1. Zr2PdNiCu2In2 (space group P-4m2): OFR2 volume 16 Å³/atom
2. Nb6Mo (space group C2/m): N12 volume 17 Å³/atom
3. Ba$_{2}$TlKBr$_{6}$ (space group R3): HSE06 hybrid DFT volume 44 Å³/atom
4. ordered GeS$_{0.2}$Se$_{0.6}$Te$_{0.2}$ (space group R3m): r2SCAN meta-GGA volume 24 Å³/atom
5. FeV$_{2}$NbTi$_{2}$ (space group C2/m), (100) in-plane biaxial strain of -3%: DFT (PBEsol) volume 14 Å³/atom
6. ordered Si$_{0.5}$Ge$_{0.5}$ (space group P$\bar{6}$m2), (0001) in-plane biaxial strain of -0.5%: HSE06 hybrid DFT volume 21 Å³/atom
7. ordered Ga$_{0.5}$Al$_{0.5}$Sb (space group R3m): WC volume 29 Å³/atom
8. ordered PbSi$_{0.5}$Ge$_{2.5}$ (space group Cm): HSE06 hybrid DFT volume 27 Å³/atom